First-principles data

the aqueous cleavage of the Si-Si bond of SiF-Si at a corner of a ten-atom cage cut from silicon and capped with H, as on a (111) face (a cluster model of silicon) by HF with H3O⁺, 3 further explicit waters, etchant at 1 mol/L, its parts already together, associative path
functional: PBE0-D3(BJ)/SMD//B3LYP-D4
remark: this method missed its lab check; the change with temperature is unreliable
common logarithm of the transition-state theory (TST) rate per bond per second with 1 molar pre-associated etchant at 80 °C: -8.0

Si–Si bond scission by aqueous HF2⁻ in SiH2(OH)-Si(SiH3)2GeH3 (SiGe cluster model), 3 further explicit waters, etchant at 1 mol/L, associative path
functional: r²SCAN-D4/SMD//B3LYP-D4
remark: this method missed its lab check; the change with temperature is unreliable; rough, as its top isn't a saddle
per-bond log10 TST rate (rate in s⁻¹) for 1 M etchant at T = 80 °C: 3.5

aqueous cleavage of the Si-O bond of SiF-O at a corner of the prism Si6O9, on the edge between its two triangles, whose other corners bear H (a cluster model of SiO2) by F⁻, 3 further explicit waters, etchant at 1 mol/L, associative path
functional: ωB97M-V/C-PCM//B3LYP-D4
remark: this method missed its lab check; the change with temperature is unreliable
per-bond log10 TST rate (rate in s⁻¹) for 1 M etchant at T = 80 °C: 3.5

Si–O bond cleavage in Si(OH)2F-OSi(OH)3 (a cluster model of SiO2) by H3PO4 in aqueous solution, 4 further explicit waters, etchant at 1 mol/L, associative path
functional: r²SCAN-D4/SMD//B3LYP-D4
remark: this method missed its lab check; the change with temperature is unreliable
per-bond log10 TST rate (rate in s⁻¹) for 1 M etchant at T = 80 °C: 3.5
per-bond log10 TST rate (rate in s⁻¹) for 1 M etchant at T = 160 °C: 2.8

Si-H scission by F⁻ (aq., Si(SiH3)3-H cluster for Si), 1 further explicit water, etchant at 1 mol/L, associative path
functional: ωB97M-V/C-PCM//B3LYP-D4
remark: this method missed its lab check; the change with temperature is unreliable; with so few waters the barrier may be far off
per-bond log10 TST rate (rate in s⁻¹) for 1 M etchant at T = 80 °C: -1.6

acid hydrolysis of the Si–N bond in the silicon nitride cluster model SiF3-N(SiH3)2 by H3O⁺ in aqueous solution, no further explicit waters, etchant at 1 mol/L, associative path
functional: DLPNO-CCSD(T)/CBS//B3LYP-D4 plus ωB97M-V/SMD solvation
remark: this method missed its lab check; the change with temperature is unreliable; with so few waters the barrier may be far off; ωB97M-V's Si-N barriers are far below those from measured etch rates
per-bond log10 TST rate (rate in s⁻¹) for 1 M etchant at T = 80 °C: -2.4
per-bond log10 TST rate (rate in s⁻¹) for 1 M etchant at T = 160 °C: -0.8

Si-Si bond oxidation of SiF3-SiF3 (silicon cluster model) by H2O2 in aqueous solution, 3 further explicit waters, etchant at 1 mol/L, multistep oxidation
functional: ωB97M-V/C-PCM//B3LYP-D4
remark: this method missed its lab check; the change with temperature is unreliable
per-bond log10 TST rate (rate in s⁻¹) for 1 M etchant at T = 80 °C: 7.5

aqueous cleavage of the B-O bond of B(OH)2-OPO(OH)2 (a cluster model of borophosphosilicate glass) by H3PO4, 3 further explicit waters, etchant at 1 mol/L, associative path
functional: PBE0-D3(BJ)/SMD//B3LYP-D4
remark: this method missed its lab check; the change with temperature is unreliable; a lower path may exist
per-bond log10 TST rate (rate in s⁻¹) for 1 M etchant at T = 80 °C: 9.2
per-bond log10 TST rate (rate in s⁻¹) for 1 M etchant at T = 160 °C: 8.2

aqueous hydrolysis of the silicon model compound SiH(SiH3)2-SiH3 at the Si-Si bond, 2 further explicit waters, in pure water, direct path with no adduct
functional: LC-ωPBE-D3(BJ)/SMD//B3LYP-D4
remark: this method missed its lab check; the change with temperature is unreliable
log10(k_Eyring/s⁻¹) per bond at 80 °C in pure water: -13.0
log10(k_Eyring/s⁻¹) per bond at 160 °C in pure water: -9.7

In–As oxidation by H2O2(aq) in InAs modeled as the In(OH)2(H2O)-AsH2 cluster, 1 further explicit water, etchant at 1 mol/L, multistep oxidation
functional: PBE0-D3(BJ)/SMD//B3LYP-D4
remark: this method missed its lab check; the change with temperature is unreliable; the metal has fewer neighbors than in many solids, so may react far more easily than its film; the metal may hold too few waters; ωB97M-V's barriers on metals are below measured ones
per-bond log10 TST rate (rate in s⁻¹) for 1 M etchant at T = 80 °C: -2.6

aqueous cleavage of the Si-N bond of Si(OPO(OH)2)(OH)2-NHSiH3 (a cluster model of nitride in phosphoric acid) by H2F3⁻, 3 further explicit waters, etchant at 1 mol/L, associative path
functional: ωB97M-V/C-PCM//B3LYP-D4
remark: this method missed its lab check; the change with temperature is unreliable; ωB97M-V's Si-N barriers are far below those from measured etch rates
per-bond log10 TST rate (rate in s⁻¹) for 1 M etchant at T = 80 °C: 9.2

H2O2 cleavage of the Al-N bond in Al(NH2)2(NH3)-NHAl(NH2)2(NH3), a cluster model of AlN, in aqueous solution, with the O-O bond of H2O2 left intact, 3 further explicit waters, etchant at 1 mol/L, a path on which the metal first binds the new group
functional: LC-ωPBE-D3(BJ)/SMD//B3LYP-D4
remark: this method missed its lab check; the change with temperature is unreliable; the metal has fewer neighbors than in many solids, so may react far more easily than its film; the metal may hold too few waters; ωB97M-V's barriers on metals are below measured ones; forms with a further bridge, which can be much lower, were left out
per-bond log10 TST rate (rate in s⁻¹) for 1 M etchant at T = 80 °C: 4.6